crystal, space group, theory, remark, result, experiment
Sr6TeSe2S3, C2/m, r²SCAN+rVV10, -, 11 component of the elastic stiffness tensor in Voigt notation 106 GPa; 12 component of the elastic stiffness tensor in Voigt notation 17.5 GPa; 13 component of the elastic stiffness tensor in Voigt notation 19.1 GPa; 22 component of the elastic stiffness tensor in Voigt notation 87.4 GPa; 23 component of the elastic stiffness tensor in Voigt notation 38.9 GPa; 33 component of the elastic stiffness tensor in Voigt notation 85.4 GPa, -
NaVOF4·H2O, Pna21, r2SCAN, -, NN O–H separation 0.97 Å; NN V–O separation 1.57 Å; NN V–F separation 1.80 Å; NN Na–F separation 2.26 Å, -
Ta, Pm-3n, r2SCAN, -, imaginary dielectric function ε2 (interband only) at 0.5 eV 140; imaginary dielectric function ε2 (interband only) at 0.75 eV 77; imaginary dielectric function ε2 (interband only) at 1 eV 51; imaginary dielectric function ε2 (interband only) at 1.25 eV 46; imaginary dielectric function ε2 (interband only) at 1.5 eV 39; imaginary dielectric function ε2 (interband only) at 2 eV 23, -
MoRhSi, Pnma, r2SCAN, -, principal component of the electric field gradient at the molybdenum site -4.01 ×10²¹ V/m²; quadrupole asymmetry parameter for molybdenum 0.11; magnitude of the Mo quadrupole coupling constant 2.13 MHz; position of the highest-frequency peak in the molybdenum NQR spectrum 0.638 MHz; principal component of the electric field gradient at the rhodium site 1.46 ×10²¹ V/m²; quadrupole asymmetry parameter for rhodium 0.98, -
α-V5As3, -, r2SCAN, -, volume per atom 13.9 Å³ per atom, -
BaCrF6, C2/m, r²SCAN+U, -, opposite-spin valence band edge below the VBM 1.25 eV; energy of the other spin channel's band edge above the conduction band minimum 1.50 eV, -
CsNp(AsO4)2, P-3, r2SCAN, -, net spin moment 0.17 μB/atom, -
RuIr6Ga, P4/mmm, r2SCAN, -, avg. Bader vol. (Ru) 12.2 Å3; avg. Bader vol. (Ir) 15.1 Å3; avg. Bader vol. (Ga) 9.8 Å3, -
LaScS3, Pnma, r2SCAN, -, B/G 2.07; longitudinal sound velocity 5.66 km s⁻¹; sound velocity vT (shear mode) 3.06 km s⁻¹; Debye velocity 3.42 km s⁻¹; Debye characteristic temperature 359 K; glass limit of κ_lat 0.81 W m⁻¹ K⁻¹, -
perovskite neodymium gallate, -, r2SCAN, -, mh* along c 2.8 m_0; hole effective mass along a 2.9 m_0; hole effective mass along b 3.5 m_0, -
Cs2SnH4F10, P2_1/c, r2SCAN, -, principal component of the electric field gradient at the cesium site 2.26 ×10²¹ V/m²; quadrupole asymmetry parameter for cesium 0.57; magnitude of the Cs quadrupole coupling constant 0.188 MHz; position of the highest-frequency peak in the cesium NQR spectrum 0.039 MHz; principal component of the electric field gradient at the tin site -5.12 ×10²¹ V/m²; quadrupole asymmetry parameter for tin 0.21, -
Sr2EuBiO6, R-3, r2SCAN, -, hole eff. mass (ab plane) 2.7 m_0; mh* along c 3.5 m_0, -
Y2Ir4AlSi3, P-4m2, r2SCAN, -, volume-specific absorption cross-section σ_abs/V of a small sphere in H₂O (400–700 nm) 17 μm²/μm³; volume-specific absorption cross-section σ_abs/V of a small sphere in H₂O (700–1350 nm) 6.4 μm²/μm³, -
YPdAuSi2, I-4m2, r2SCAN, -, 450 nm reflectance 42 %; 550 nm reflectance 46 %; 633 nm reflectance 51 %; 650 nm reflectance 51 %, -
AgHg2O2(NO3), Pnma, HSE06, -, calculated Eg (direct) 1.99 eV; calculated band-gap energy (incl. SOC) 1.96 eV; calculated smallest direct gap including spin–orbit coupling (SOC) 1.99 eV, -
KBiTe2O8, C2/c, r2SCAN, -, magnitude of the Bi quadrupole coupling constant 91.0 MHz; position of the highest-frequency peak in the bismuth NQR spectrum 14.8 MHz; principal component of the electric field gradient at the tellurium site 12.1 ×10²¹ V/m²; quadrupole asymmetry parameter for tellurium 0.86, -
Ba3Ge2Bi, Pmc2_1, r2SCAN, -, "ωp 2.03 eV; Fermi-surface rms average of vF 3.54 ×10⁵ m/s; resistivity–mean free path product (ρλ) 53.1 ×10⁻¹⁶ Ω m²; ħω_p,min 0.17 eV; ħω_p (max) 3.25 eV; ρ0λ along the best axis 23.0 ×10⁻¹⁶ Ω m²", -
SrIr4P3, P4/mmm, r2SCAN, -, "ωp 4.39 eV; Fermi-surface rms average of vF 6.30 ×10⁵ m/s; resistivity–mean free path product (ρλ) 16.7 ×10⁻¹⁶ Ω m²; ħω_p,min 3.17 eV; ħω_p (max) 4.88 eV; ρ0λ along the best axis 14.0 ×10⁻¹⁶ Ω m²", -
Eu3B2S6, C2/c, r2SCAN, -, NN B–S separation 1.82 Å; NN Eu–S separation 2.96 Å, -
Ba3NbP3O, Pnma, r²SCAN+rVV10, -, 5p orbital population per Ba atom (occupied states) 6.0; occupied Ba 5p band centre relative to the VBM -12.68 eV; 4d orbital population per Nb atom (occupied states) 3.7; occupied Nb 4d band centre relative to the VBM -2.60 eV; 3p orbital population per P atom (occupied states) 4.4; occupied P 3p band centre relative to the VBM -1.26 eV, -
LaPd2Pt, P4/mmm, r2SCAN, -, heat of formation -0.86 eV/atom, -
SrRhAtO6, P312, HSE06, -, calculated band gap 1.47 eV, -
Ba3Pd2As3, Cmcm, r²SCAN+rVV10, "metallic, and in good metals electrons carry most of the heat", B/G 1.95; longitudinal sound velocity 3.77 km s⁻¹; sound velocity vT (shear mode) 2.08 km s⁻¹; Debye velocity 2.32 km s⁻¹; Debye characteristic temperature 230 K; glass limit of κ_lat 0.49 W m⁻¹ K⁻¹, -
Zr2B, Cmcm, r2SCAN, -, 11 component of the elastic stiffness tensor in Voigt notation 240 GPa; 12 component of the elastic stiffness tensor in Voigt notation 94.6 GPa; 13 component of the elastic stiffness tensor in Voigt notation 58.8 GPa; 22 component of the elastic stiffness tensor in Voigt notation 145 GPa; 23 component of the elastic stiffness tensor in Voigt notation 74.0 GPa; 33 component of the elastic stiffness tensor in Voigt notation 289 GPa, -
Zr5GaSb3, P6_3/mcm, r2SCAN, -, product of resistivity and electron mean free path along the least favourable axis 40.9 ×10⁻¹⁶ Ω m², -
Li2MnUSe4, P2/m, r²SCAN shifted to the HSE06 gap, -, static refractive index n(0) 2.60; ε∞ 6.78; refractive index at 589 nm 3.12; long-wavelength birefringence 0.229; 589 nm birefringence 0.659; direct optical absorption onset E_onset at 1 μm⁻¹ 2.00 eV, -
GdBi3V4O16, C222, r2SCAN, -, hole effective mass along a 0.74 m_0; hole effective mass along b 4.4 m_0; mh* along c 8.0 m_0, -
cesium hexachlorogermanate, Fm-3m, r²SCAN+rVV10, -, formation energy relative to the convex hull 0.0 meV per atom; atomization energy per atom 3.24 eV/atom; mass per unit volume 3.50 g/cm3, "density = 3.45 g/cm³ ((NH4)2PtCl6 type, single crystal)"
Ba2MgPd3Sn4, P-4m2, r2SCAN, -, electronic DOS at the Fermi energy 0.50 per eV per atom, -
AgInGeS4, I-4, r2SCAN, -, principal component of the electric field gradient at the silver site 6.08 ×10²¹ V/m²; quadrupole asymmetry parameter for silver 0.00; principal component of the electric field gradient at the indium site 2.23 ×10²¹ V/m²; quadrupole asymmetry parameter for indium 0.00; magnitude of the In quadrupole coupling constant 41.6 MHz; position of the highest-frequency peak in the indium NQR spectrum 6.93 MHz, -
Au2AgSb, P4/mmm, r2SCAN, -, volume per atom 19.6 Å³ per atom, -
Ca7In3N2, Cmmm, r2SCAN, -, electronic DOS at the Fermi energy 0.46 per eV per atom, -